{"compound": "GaAlAs2", "space_group": "Cm", "method": "MACE-MPA-0 (machine-learned potential)", "formation enthalpy [eV per atom]": -0.42}
{"compound": "Zn2Cd3MgS6", "space_group": "P3m1, no. 156", "method": "DFT-PBEsol", "calculated band gap [eV]": 1.30}
{"compound": "Re15Eu2Ge2", "space_group": "R-3m, no. 166", "method": "PBE+U", "total magnetic moment per atom [μB per atom]": 0.74}
{"compound": "Zn12PdEu4", "space_group": "Im-3m, no. 229", "method": "PBE+U", "average volume per atom [Å^3/atom]": 21.0}
{"compound": "ZnK4P2", "space_group": "C222_1, no. 20", "system": "(001) biaxial strain, ε = +1.5%", "method": "TPSS", "electron band mass [m_0]": 0.26}
{"compound": "VSe2", "space_group": "Pa-3, no. 205", "system": "pressurized to 3 GPa", "method": "WC", "largest single-site spin moment (m_max) [μ_B]": 2.168}
{"compound": "InGaBN3", "space_group": "Cmcm, no. 63", "method": "rev-vdW-DF2", "ρ [g/cm³]": 5.655, "mean nearest-neighbor separation [Å]": 1.707, "a-axis lattice constant [Å]": 3.001, "cell parameter along the b axis [Å]": 16.99, "length of lattice vector c [Å]": 5.467, "average In-site bond length (3 nearest neighbors) [Å]": 2.041}
{"compound": "ScAlO3", "space_group": "R32", "method": "DFT-PBE", "a-axis lattice constant [Å]": 5.099, "length of lattice vector c [Å]": 13.68, "ρ [g/cm³]": 3.881, "mean nearest-neighbor separation [Å]": 1.968, "shortest Sc–neighbor distance in the first coordination shell [Å]": 2.023, "maximum first-shell Sc–neighbour separation r_max [Å]": 2.216, "experiment": "ScAlO3 (perovskite, Pnma): density = 4.28 g/cm³"}
{"compound": "AlCd2AgTe4", "space_group": "P1, no. 1", "method": "MACE-MPA-0 (machine-learned potential)", "formation enthalpy [eV per atom]": -0.40}
{"compound": "TaNbCN", "space_group": "Pm", "method": "DFT-r2SCAN", "shortest N–neighbor distance in the first coordination shell [Å]": 2.020, "maximum first-shell N–neighbour separation r_max [Å]": 2.178}
{"compound": "WSSe", "system": "two-dimensional (2D) nanosheet", "method": "DFT-r2SCAN", "remark": "doubtful", "work function φ [eV]": 4.33}
{"compound": "orthorhombic PbCl2", "method": "rSCAN", "hole effective mass mh* harmonically averaged over directions [m_0]": 1.636}
{"compound": "Ta", "space_group": "Im-3m, no. 229", "method": "EAM (force field)", "shear modulus (VRH average) [GPa]": 68.18, "polycrystalline Young's modulus (Hill) [GPa]": 182.9, "elastic constant C11 [GPa]": 261.0, "elastic constant C12 [GPa]": 158.1, "elastic constant C44 [GPa]": 82.33, "experiment": "shear modulus = 70 GPa, Young's modulus = 186 GPa (wire), C11 = 267 GPa (bcc), C12 = 161 GPa (bcc, single crystal, 298 K), C44 = 82.55 GPa (cubic, single crystal, 298 K)"}
{"compound": "Nb4CN2", "space_group": "I4/mmm", "system": "-1.5% biaxial strain in the (001) plane", "method": "PET-OMAD-S (machine-learned potential)", "elastic strain energy [meV/atom]": 9.760, "avg. in-plane stress (+ = tension) [GPa]": -9.033}
{"compound": "CuNiCo", "space_group": "P3m1, no. 156", "method": "PET-OMat-S (machine-learned potential)", "elastic constant C44 [GPa]": 62.77, "Poisson's ratio from the Hill-averaged bulk and shear moduli": 0.313, "polycrystalline P-wave velocity [km s⁻¹]": 5.551, "vt (polycrystal) [km s⁻¹]": 2.895, "Debye temperature from elastic constants [K]": 432.0}
{"compound": "Hf3ZrCN3", "space_group": "Pmm2", "method": "DFT-PBEsol", "maximum first-shell Zr–neighbour separation r_max [Å]": 2.310}